Computed values

In$_{4}$GaN$_{2}$As$_{3}$ (#160); vdW-DF-C09; DOS within ~0.2 eV of E$_{F}$: 0.143 states/eV per atom
Hf$_{4}$CP$_{3}$ (#47); WC; DOS within ~0.2 eV of E$_{F}$: 0.371 states/eV per atom
chromium nitride (#187); PBEsol; DOS within ~0.2 eV of E$_{F}$: 0.663 states/eV per atom; mean Fermi velocity ⟨v$_{F}$⟩: 3.472 10⁵ m/s
In$_{2}$GaNAs$_{2}$ (#156), at a pressure of 4.5 GPa; PBE; DOS within ~0.2 eV of E$_{F}$: 0.184 states/eV per atom
WReS$_{4}$, nanosheet; r2SCAN; DOS within ~0.2 eV of E$_{F}$: 0.439 states/eV per atom
scandium antimonide (#225), fixed ScBi cell; PBEsol; DOS within ~0.2 eV of E$_{F}$: 0.188 states/eV per atom; mean Fermi velocity ⟨v$_{F}$⟩: 6.030 10⁵ m/s
NbSn$_{2}$S$_{6}$ (#164); r2SCAN+rVV10; DOS within ~0.2 eV of E$_{F}$: 0.264 states/eV per atom
CaPd2Ge2 (I4/mmm); PBEsol; DOS within ~0.2 eV of E$_{F}$: 0.523 states/eV per atom
MnPtCo2Ni4 (Pmm2); r2SCAN; DOS within ~0.2 eV of E$_{F}$: 0.911 states/eV per atom; spin polarization ratio near the Fermi energy: -64.49 %; largest atomic spin magnetic moment: 3.463 μ_B
TlBi (#221); PBEsol; DOS within ~0.2 eV of E$_{F}$: 0.554 states/eV per atom; mean Fermi velocity ⟨v$_{F}$⟩: 11.54 10⁵ m/s
ordered ZrS$_{1.5}$Te$_{0.5}$ (#156), fixed Sn$_{2}$S$_{3}$Te cell; PBE+D3(BJ) (remark: doubtful); DOS within ~0.2 eV of E$_{F}$: 0.184 states/eV per atom
tetragonal yttrium dicarbide, biaxially strained by +2% in the (100) plane; PBE; DOS within ~0.2 eV of E$_{F}$: 0.278 states/eV per atom; mean Fermi velocity ⟨v$_{F}$⟩: 8.742 10⁵ m/s; strain-induced change in total energy: 9.968 meV atom⁻¹; avg. in-plane stress (+ = tension): 5.616 GPa
ReWSe$_{2}$Te$_{2}$ (#187); LDA; DOS within ~0.2 eV of E$_{F}$: 0.431 states/eV per atom
Ga4AsSb3 (R3m); PBE (remark: doubtful); DOS within ~0.2 eV of E$_{F}$: 0.038 states/eV per atom
CsCl-type IrAl; r2SCAN (remark: doubtful); DOS within ~0.2 eV of E$_{F}$: 0.206 states/eV per atom
Nb2CAs MAX phase (P63/mmc), +1.5% biaxial strain in the (0001) plane; TPSS; DOS within ~0.2 eV of E$_{F}$: 0.330 states/eV per atom